PBEsol predicts that the (110) surface of Ni3Cu7 (C2/m) (10.2 Å film) has an average DOS within approximately ±0.2 eV of the Fermi level of 0.766 states/eV per atom.
r2SCAN predicts that the (010) face of monoclinic Sr2Ag2In intermetallic (C2/c) (9.1-Å-thick slab) has an average DOS within approximately ±0.2 eV of the Fermi level of 0.600 states/eV per atom.
mBEEF predicts that the (001) surface of AuO (C2/c) (10.2 Å film) has an average DOS within approximately ±0.2 eV of the Fermi level of 0.702 states/eV per atom.
PBEsol gives a (101) film of Sr2Ag (about 10 Å thick) an average DOS within approximately ±0.2 eV of the Fermi level of 0.863 states/eV per atom.
HSEsol predicts that NaCl-type thulium antimonide has an average DOS within approximately ±0.2 eV of the Fermi level of 1.311 states/eV per atom, a spin polarisation near the Fermi level of -60.43 % and a largest on-site spin moment of 1.347 μB.
PBEsol predicts that a (101) film of Mg5PdAg4 (about 13 Å thick ({510} on the underlying cubic axes)) has an average DOS within approximately ±0.2 eV of the Fermi level of 0.325 states/eV per atom.
LDA predicts that the (100) face of tetragonal AuAg2In intermetallic (I4/mmm) (8.2-Å-thick slab) (remark: doubtful) has an average DOS within approximately ±0.2 eV of the Fermi level of 0.395 states/eV per atom.
HSE06 gives tetragonal Ag5Cu4 intermetallic (I4/mmm) an average DOS within approximately ±0.2 eV of the Fermi level of 0.249 states/eV per atom.
TM gives the (100) tetragonal lanthanum platinum telluride La3PtTe2 surface (I4/mmm) (8.9-Å-thick slab) an average DOS within approximately ±0.2 eV of the Fermi level of 0.946 states/eV per atom.
mBEEF predicts that the (010) orthorhombic Al2GaNiPd2Hf3 surface (Amm2) (18.2-Å-thick slab) has an average DOS within approximately ±0.2 eV of the Fermi level of 0.491 states/eV per atom.
mBEEF gives the (100) tetragonal yttrium zirconium arsenide Y2ZrAs3 surface (I4/mmm) (8.0-Å-thick slab) an average DOS within approximately ±0.2 eV of the Fermi level of 0.315 states/eV per atom.
PBEsol predicts that Pt2Ga2Al (P-3m1) has an average DOS within approximately ±0.2 eV of the Fermi level of 0.204 states/eV per atom, a Hill shear modulus of 57.71 GPa, a Young's modulus E in the Hill approximation of 154.3 GPa, an elastic stiffness c11 of 227.6 GPa, an elastic stiffness c12 of 112.2 GPa and an elastic stiffness c13 of 116.5 GPa.
HSE06 gives the (010) surface of Nb5Te (Cmmm) (13.7 Å film) an average DOS within approximately ±0.2 eV of the Fermi level of 0.677 states/eV per atom.
HSE12s predicts that the (100) surface of Ti2Ni2Al (P4/mbm) (6.7 Å film) has an average DOS within approximately ±0.2 eV of the Fermi level of 0.690 states/eV per atom.
PBEsol gives Zr8Au (I4/mmm) an average DOS within approximately ±0.2 eV of the Fermi level of 1.323 states/eV per atom, a Hill shear modulus of 22.41 GPa, a Young's modulus E in the Hill approximation of 62.77 GPa, an elastic stiffness c11 of 141.7 GPa, an elastic stiffness c12 of 91.47 GPa and an elastic stiffness c13 of 94.06 GPa.
WC gives the (001) orthorhombic tantalum nickel boride TaNiB surface (Cmcm) (6.1-Å-thick slab) (remark: doubtful) an average DOS within approximately ±0.2 eV of the Fermi level of 0.776 states/eV per atom.